Task: estimate the DFT (PBEsol) result for a (100)-oriented film of CoPt$_2$Ni (~9 Å slab cut parallel to {110} of the tetragonal parent structure, with Ru occupying the outermost Pt sites).
Answer: electron work function 4.94 eV

Task: estimate the DFT (r2SCAN) result for a (110) slab of La$_4$As$_2$TeS (Imma, no. 74) (12.2 Å thin film).
Answer: electron work function 2.69 eV

Task: estimate the r2SCAN+SOC result for a (101) slab of Hf$_5$RhSb$_2$ (I4/mcm, no. 140) (12.2 Å thin film).
Answer: electron work function 3.76 eV

Task: estimate the vdW-DF2 result for a (10-10) film of MgSc2B6 (about 14 Å thick ({11-20} on the underlying hexagonal axes)).
Answer: electron work function 3.99 eV

Q: What does hybrid DFT (HSE06) give for the (100) surface of YRh2Zn2 (P4/mbm) (10.8 Å film)?
A: The electron work function is 4.34 eV.

Q: What does DFT (PBEsol) give for a (010) slab of Sc$_6$ZnSe$_5$ (C2/m, no. 12) (11.4 Å thin film)?
A: The electron work function is 3.11 eV.

Task: estimate the DFT (PBEsol) result for a (001)-oriented film of SrNi$_2$Ga$_2$ (≈9-Å-thick layer with the outermost Ni substituted by Au, indices in the ordered crystal's lattice basis).
Answer: electron work function 4.26 eV

Q: What does DFT (LDA) give for a (100) slab of MgAgCu (P4/nmm, no. 129) (7.6 Å thin film)?
A: The electron work function is 4.17 eV.

Task: estimate the MVS result for the (100) surface of SrRh2Zn2 (I4/mmm) (10.6 Å film).
Answer: electron work function 3.88 eV

Task: estimate the DFT (r2SCAN) result for a (111) slab of Zr$_6$In$_2$N (Fm$\bar{3}$m, no. 225) (15.4 Å thin film).
Answer: electron work function 4.12 eV

Q: What does DFT (r2SCAN) give for a (001) slab of Ti$_2$Sn (Cmcm, no. 63) (8.9 Å thin film)?
A: The electron work function is 4.21 eV.

Task: estimate the DFT (LDA) result for a (001)-oriented film of chromium tetraphosphide (CrP$_4$) (film thickness ~11 Å).
Answer: electron work function 5.38 eV